{"compound": "Ta5Ti3C8", "space_group": "C222", "system": "Nb substituting for Ti (site 2 of 2), 1 in 6", "method": "HSE06 hybrid DFT", "substitution energy [eV]": 0.91}
{"compound": "NaAsS2", "space_group": "Cc", "system": "Cl_S defect (4-fold site), 1 in 16", "method": "HSE06 hybrid DFT", "remark": "doubtful: it includes the strain energy of another functional's geometry", "substitution energy [eV]": 0.07}
{"compound": "LaRh2B2N", "space_group": "I4/mmm", "system": "Cl_N defect, 1 in 5", "method": "MS-PBEl", "remark": "doubtful: it includes the strain energy of another functional's geometry", "substitution energy [eV]": 2.02}
{"compound": "thortveitite-type Sc2Ge2O7", "system": "B_Ge defect, 1 in 6", "method": "HSE06 hybrid DFT", "substitution energy [eV]": 1.11}